Computed values

An O atom (bonded to 1 In, 2 Ga and 1 Zn; 2.68 Å from the defect) at an O vacancy holding two H (charge 0; as two H on metals; the missing O was bonded to 2 Ga and 1 Zn; nearest metals Ga at 1.9 Å, Zn at 2.1 Å, Ga at 2.5 Å, Ga at 3.1 Å and Zn at 3.4 Å) in amorphous InGaZnO4 was studied in HSE06 on r²SCAN geometries (remark: such values missed their lab check; a learned potential made the glass), where its ¹⁷O quadrupolar coupling constant C_Q equals 3.16 MHz.